First-principles data

amorphous 3:2:1 indium-gallium-zinc oxide, O atom (bonded to 2 In and 1 Ga at 1.88 to 2.11 Å), defect-free, melt-quenched sample 7 | r²SCAN with semicore states (remark: such values missed their lab check; a learned potential made the glass) | ¹⁷O quadrupole coupling constant (C_Q): 5.02 MHz
reaction Ru(chd)(CO)3* → Ru(chd)(CO)2* + CO* on Al-terminated RuAl(100) precovered with 14.9 Al per nm², 1.61 nm² cell, chd: 1,3-cyclohexadiene | r²SCAN+rVV10//rev-vdW-DF2 (remark: the same calculation in rev-vdW-DF2 missed its lab check on clean surfaces' barriers; the surface itself rearranges; the saddle has no imaginary mode on a rigid slab; the layer is metastable; the top lies below the separated reactants or products) | barrier height from the adsorbed reactant to the transition state: -0.09 eV
Si(100)-(2×1):F with one F per dimer atom, etch step (*Si)2SiF2 + Br2(g) → (*Si)SiBrF2 + *SiBr (Br2 breaking the Si-Si back bond; once the site has reacted with 1 F2), simulation cell of 1.18 nm² | r²SCAN+rVV10 (remark: not checked against measurements) | energy change on adsorption of the intact reactant (negative if bound): -0.27 eV | reaction energy ΔE_r (product relative to isolated reactants): -1.43 eV | reaction energy at the most favourable site found (product relative to separated reactants): -1.58 eV
4H-silicon carbide (#186), F_C-C_Si complex, 4H polytype, charge 0, spin 1/2, on the hexagonal site of Si and the quasi-cubic site of C, about Cs symmetry, nucleus: Si with 4 C at 1.88 to 1.90 Å, 2.64 Å from the atom with the most spin, mean of 2 alike | DD-PBE0 on HSE06 geometries | Voronoi spin population of the atom: 0.036 electrons
amorphous 1:2:1 indium-gallium-zinc oxide, O atom (bonded to 1 In and 2 Ga; 3.56 Å from the defect) at interstitial H (charge -1; as a hydroxyl; nearest metals Ga at 2.3 Å, Ga at 2.4 Å, In at 2.5 Å, Ga at 2.6 Å and In at 2.9 Å) | HSE06 on r²SCAN geometries (remark: such values missed their lab check; a learned potential made the glass; metals trap two of the electrons, and in HSE06 such forms are almost never as stable as charge +1; includes a lasting rearrangement of the glass) | ¹⁷O quadrupole coupling constant (C_Q): 6.11 MHz
zincblende indium phosphide (#216), N_P-Be_In complex, lowest-energy configuration for each charge state | DD-r²SCAN (remark: the pair may not be bound) | transition level ε(+2/-1) measured from the VBM: 0.06 eV | pressure coefficient of ε(+2/-1) − E_V: -135 meV/GPa | pressure dependence of the (+2/-1) level depth below E_C, d(E_C − E_T)/dP: 223 meV/GPa
zinc-blende CdS (F-43m), vanadium (V, which isn't a vacancy) on Cd's site, with the pure elements as reservoirs | r²SCAN with HSE06 band edges (remark: not checked against measurements) | defect formation energy with E_F halfway between the VBM and CBM: -0.69 eV | defect charge state q (E_F at midgap): 1 e
Si (Fd-3m) with Be on 3.12% of the Si sites (1.5×10²¹ cm⁻³), periodic array of neutral dopants, at the undoped r2SCAN lattice, no spin-orbit coupling | LAK on r²SCAN geometries (remark: the same calculation in HSE06 missed its lab check) | calculated energy gap change of the dopant-free host with an equal number of holes in a homogeneous neutralizing background: 0.064 eV | optical mass of the pristine host at the same hole density with compensating jellium: 0.456 m0 | unscreened intraband plasma energy ħω_p of the undoped host cell charged with an equal number of holes in jellium: 3.06 eV
wurtzite gallium nitride, N_Ga, defect charge +3, Cs point symmetry | PBEsol at r²SCAN's lattice | d_min(N–N) at the defect: 1.320 Å
gas-phase dissociative ionization e⁻ + AsMe2(SiMe3) → AsMe2⁺ + SiMe3 + 2 e⁻ | CCSD(T)//ωB97X-D3(BJ) (remark: not checked against measurements) | thermochemical reaction threshold ΔE(0 K): 10.71 eV
bare hexagonal La2O3(0001), etch step COF2(g) → COF (on 1 La and 1 O) + F (on 3 La), with the surface's La-O formed (COF2 breaking its C-F bond), simulation cell of 1.20 nm² | r²SCAN+rVV10 | ZPE(product) − ZPE(separated reactants): 0.05 eV
NbB2 (P6/mmm), Sc migration by the vacancy mechanism, on Nb's site, paired with a vacancy of Nb | optB86b-vdW on r²SCAN geometries (remark: not checked against measurements; activation energies built on it missed their lab check) | activation energy for migration within the (001) plane: 6.13 eV | upper-bound activation energy for migration in three dimensions: 8.70 eV | energy of the highest solute–vacancy exchange transition state above the lowest-energy solute–vacancy pair: 5.25 eV
O vacancy near the interface of HfO2/SiO2 on the (001) surface of Si, 0.1 Å into amorphous HfO2 from interface 3 (the second SiO2/HfO2 interface), site bonded to 2 Hf + 1 Si | HSE06 (remark: one site in one model; a lower structure may be missing; this method missed its lab check) | defect level (+2/0) above E_V of silicon: 0.07 eV | thermodynamic transition level (+2/0), energy below the conduction band minimum of Si: 1.06 eV | trap energy E_T − E_V for the +2/0 transition, with respect to the a-HfO2 valence band: 3.29 eV | CTL (+2/0) depth below the a-HfO2 CBM: 2.27 eV | trap energy E_T − E_V for the +2/0 transition, with respect to the a-SiO2 valence band: 3.93 eV | CTL (+2/0) depth below the a-SiO2 CBM: 3.55 eV
AlH3(N(CH3)3) adsorbed on Al-terminated Al3Ti(110) precovered with 6.4 I per nm², 1.4 nm² cell | optB88-vdW//rev-vdW-DF2 (remark: the same calculation in rev-vdW-DF2 missed its lab check on clean surfaces; an adsorbed state may be short-lived; the layer has a lower arrangement that the search missed) | adsorption energy ΔE_ads (exothermic negative): -1.21 eV
orthorhombic zirconium disilicide (#63), Cu_Zr | r2SCAN | Cu Bader charge: -0.12 e | atomic magnetic moment of copper: 0 μ_B | relaxation volume: -1.8 Å3 | closest Cu-Si contact: 2.24 Å
reaction SiH3N(CH3)2* → SiH2N(CH3)2* + H* on Si-terminated C54-TiSi2(111) precovered with 3.9 (Cp) per nm², in-plane cell area 1.82 nm² | RPBE//rev-vdW-DF2 (remark: the layer has a lower arrangement that the search missed; getting through the layer probably has a higher barrier) | E_a,app (from the gas-phase reactant): 1.81 eV
Ta_1 on clean MgO(100) | transition-state theory on HSE06//r²SCAN+rVV10 with r²SCAN+rVV10's prefactor (remark: the same calculation in r2SCAN+rVV10 missed its lab check on barriers; functionals disagree on its spin) | hop frequency per pathway in the easiest direction at 25 °C: 5.7 s⁻¹ | hop frequency per pathway in the easiest direction at 100 °C: 1100 s⁻¹ | hop frequency per pathway in the easiest direction at 250 °C: 430000 s⁻¹ | hop frequency per pathway in the easiest direction at 400 °C: 1.2e+07 s⁻¹
clean wurtzite ZnO(10-10), C atom (in C5HF6O2; bonded to O and 2 C; one of 2 alike) of reacted hexafluoroacetylacetone (enol) (split into C5HF6O2 (on Zn) and H (on O)), surface coverage 0.75 nm⁻² | PBEsol ΔSCF on r²SCAN+rVV10 geometries (remark: its lab check passed, but had no case like this; other products may be lower; less sure, as electrons probably drifted into a level that the hole pulls down) | C 1s binding energy (referenced to the vacuum level of the adsorbate-free surface, calibrated to one measured line): 292.29 eV
amorphous In-Ga-Zn oxide (In:Ga:Zn = 4:1:1), O atom (bonded to 3 In and 1 Zn; 3.66 Å from the defect) at an O vacancy (charge 0; the missing O was bonded to 4 In; nearest metals In at 1.8 Å, In at 2.1 Å, In at 2.2 Å, In at 2.8 Å and In at 3.5 Å) | r2SCAN (remark: such values missed their lab check; a learned potential made the glass; includes a lasting rearrangement of the glass) | ¹⁷O quadrupole coupling constant (C_Q): -3.62 MHz | EFG asymmetry parameter η: 0.78
an adlayer of CH3C on Al/Cu-terminated η2-CuAl(001) (axes b < c < a), 1.23 nm² cell | rev-vdW-DF2 (remark: not checked against measurements) | average formation energy per adsorbate at a coverage of 0.8 nm⁻², relative to gas-phase CH4 and H2: 2.16 eV | average formation energy per adsorbate at a coverage of 4.1 nm⁻², relative to gas-phase CH4 and H2: 2.19 eV
amorphous 2:3:1 indium-gallium-zinc oxide, O atom (bonded to 2 Ga and 1 Zn; 2.74 Å from the defect) at an O vacancy holding one H (charge -1; as H on metal; the missing O was bonded to 3 In; nearest metals In at 1.8 Å, In at 2.3 Å, In at 2.5 Å, Zn at 2.9 Å and Ga at 3.0 Å) | LAK on r²SCAN geometries (remark: such values missed their lab check; a learned potential made the glass; metals trap two of the electrons, and in HSE06 such forms are almost never as stable as charge +1) | ¹⁷O quadrupole coupling constant (C_Q): 4.45 MHz
CHC adsorbed on Rh(111) precovered with 6.0 N per nm², 1.01 nm² cell | r²SCAN+rVV10//rev-vdW-DF2 (remark: the same calculation in rev-vdW-DF2 missed its lab check on clean surfaces; the layer has a lower arrangement that the search missed; the slab's lower magnetic state isn't used) | reaction energy of formation from gaseous CH4 and gaseous H2: 3.46 eV | E_ads − E_ads(clean surface), positive if weaker: 0.89 eV
zincblende aluminum antimonide, Ag_i | DD-RSH-CAM (remark: a lower state may be missing; the guest may have taken a host atom's site; spin-orbit coupling matters here, and is left out; less sure for a partly filled d or f shell; a charge may not be stable; this method missed its lab check) | transition level ε(0/-1) measured from the VBM: 1.44 eV | transition level ε(0/-1) measured down from the CBM: 0.35 eV
amorphous indium zinc oxide with an atomic In:Zn ratio of 1:2, O atom (bonded to 2 In and 2 Zn at 1.96 to 2.16 Å), defect-free, melt-quenched sample 4 | r²SCAN with semicore states (remark: such values missed their lab check; a learned potential made the glass) | ¹⁷O quadrupole coupling constant (C_Q): 0.76 MHz